Simulation summary

CoSi2(111) covered by PdCoO2(0001) by r²SCAN+rVV10 → ideal work of separation 4.93 J m⁻², minimum interfacial distance 2.21 Å, Φ(film) − Φ(substrate) -0.75 eV
FeAl3Si2(110) covered by Y2C(0001) by r²SCAN+rVV10 → ideal work of separation 2.50 J m⁻², minimum interfacial distance 2.79 Å, Φ(film) − Φ(substrate) -0.46 eV